DFT results

| Compound | Symmetry | System | Functional | Lowest optical phonon frequency at Γ (imaginary shown as negative) [cm-1] |
|---|---|---|---|---|
| Pb2BiNbO6 | R3 | on the lattice of Sn2BiNbO6 | r²SCAN+rVV10 | 49.18 |